Simulation summary

When a ferroelectric Pca2_1 Hf0.5Zr0.5O2(001) film sandwiched between Ta-terminated TaN(111) electrodes under short-circuit conditions (8 cation planes thick, ordered alloy, rock-salt TaN strained to fit the film, abrupt single-domain model, polarization counted from cubic fluorite, with 1 O removed for each outermost cation at its top interface, polarized away from the top interface) is calculated with r²SCAN+rVV10 (remark: not checked against measurements), the zero-field Pz of the mid-film structure (cubic fluorite reference) is 57.2 μC cm⁻², the D at the film center is 58.1 μC cm⁻², the perpendicular strain ε⊥ at the centre of the film, measured from bulk with the same in-plane lattice is -0.2 % and the bulk ⟨Δz⟩ (mean out-of-plane polar cation–anion offset) is 0.29 Å.
When a shorted capacitor of polar (Pca21) Hf0.5Zr0.5O2 (001) on Ti-ended TiN(111) and under Nb-ended NbN(111) (8 cation planes thick, ordered alloy, rock-salt TiN and rock-salt NbN strained to fit the film, abrupt single-domain model, polarization counted from cubic fluorite, polarized away from the top interface) is calculated with r²SCAN+rVV10 (remark: not checked against measurements; an electrode reconstructed; the film became distorted at an interface), the zero-field Pz of the mid-film structure (cubic fluorite reference) is 48.8 μC cm⁻², the D at the film center is 47.2 μC cm⁻² and the perpendicular strain ε⊥ at the centre of the film, measured from bulk with the same in-plane lattice is 0.2 %.
When a shorted ferroelectric capacitor whose IrO2(101) electrodes meet the P4mm PbZr0.5Ti0.5O3(001) film with their O planes (11 cation planes thick, ending in PbO, ordered alloy, rutile IrO2 strained to fit the film, single domain) is calculated with r²SCAN+rVV10 (remark: not checked against measurements; the electrode is strained by up to 5.9%; an interface reacted), the zero-field polarization Pz of the local structure in the middle of the film is 80.1 μC cm⁻², the D at the film center is 78.9 μC cm⁻² and the perpendicular strain ε⊥ at the centre of the film, measured from bulk with the same in-plane lattice is -0.5 %.
When a shorted capacitor of tetragonal (P4mm) BaTiO3 (001) on SrO-ended SrRuO3(001) and under Al(001) (17 cation planes, TiO2-terminated, cubic perovskite SrRuO3 and fcc Al electrodes strained to the film, abrupt single-domain model, P down after spontaneous switching from P up) is calculated with r²SCAN+rVV10 (remark: not checked against measurements; an electrode reconstructed; carriers spilled into the film in r2SCAN+rVV10, so barriers and fields reflect a pinned band edge, not the interface), the zero-field polarization Pz of the local structure in the middle of the film is 37.2 μC cm⁻² and the D at the film center is 37.9 μC cm⁻².
We ran r²SCAN+rVV10 on a metal–ferroelectric–metal stack (P4mm PbZr0.5Ti0.5O3 (001) film, NiAl (001) electrodes with Ni termination, short-circuited) (16 cation planes thick, ending in (Zr,Ti)O2 below and PbO above, ordered alloy, CsCl-type NiAl strained to fit the film, abrupt single-domain model, polarized away from the top interface) (remark: not checked against measurements; carriers spilled into the film in r2SCAN+rVV10, so barriers and fields reflect a pinned band edge, not the interface) and found that its zero-field polarization Pz of the local structure in the middle of the film is 68.8 μC cm⁻² and its D at the film center is 65.6 μC cm⁻².